Computed values

r2SCAN gives BaAgAu4Sn2 (R-3m) a calculated band gap with spin-orbit coupling of 0.00 eV.